According to AM05, NbS₈Ti₂V (Pmmm) (shear strain of +3% between the [010] and [100] directions) has a DOS within ~0.4 eV of EF of 0.479 states/eV per atom and a highest spin moment of any atom of 0.000 μ_B.

According to DFT (PBEsol), a free-standing 2D crystal of MoSe₂ (remark: without LO-TO splitting) has a top zone-centre optical mode of 355 1/cm.

According to DFT (PBEsol), Pt5PdGe2Si (Amm2) (+2.4% biaxial strain in the (001) plane) has an a of 3.646 Å, a b of 11.67 Å, a cell length c of 6.373 Å, a crystal density of 15.37 g cm⁻³, a ⟨dNN⟩ of 2.467 Å and a shortest Pd–X distance (X in the first shell) of 2.458 Å.

According to r2SCAN meta-GGA, Ti2ZrNbGe2Si6 (C222) (-1.6% biaxial strain in the (010) plane) has a DOS within ~0.4 eV of EF of 0.285 states/eV per atom, an elastic strain energy of 7.292 meV/atom and a mean in-plane stress (negative in compression) of -4.933 GPa.

According to PBE+D3(BJ), Al2TeSe (R3m) has a heat of formation of -0.44 eV/atom.

According to MEAM (force field), AlN (F-43m) (+2.4% uniaxial strain along [111]) has an elastic strain energy of 4.846 meV/atom and a σ (uniaxial, tension positive) of 6.314 GPa.

According to r2SCAN+rVV10, FeSb₂Sc₆ (P6̄2m) ((0001) plane strained biaxially by -3%) has a DOS within ~0.2 eV of EF of 0.841 states/eV per atom.

At the DFT (PBE) level, Al2In2NAs2Sb (Pmm2) shows a V/N of 23.6 Å³/atom.